Task: estimate the rev-vdW-DF2 result for an ordered monolayer of the thiol C11H22S (R-SH → RS* + ½ H2, R = undec-10-enyl) on clean tungsten (110) surface (3.54 molecules per nm², 1 per cell) (remark: this kind of calculation missed its lab check; such tilts were far too large).
Answer: inclination of the molecular tails to the surface normal 51 °

Q: What does rev-vdW-DF2 give for an ordered monolayer of the phosphonic acid C6H7O3P (R-PO(OH)2 → RPO3H* + H*, R = phenyl, H* on a surface anion) on bare (1̄11) surface of the monoclinic polymorph of HfO₂ (2.29 molecules per nm², 1 per cell) (remark: this kind of calculation missed its lab check; such tilts were far too large; protons moved, so the layer isn't quite the equation's product)?
A: The inclination of the molecular tails to the surface normal is 9 °.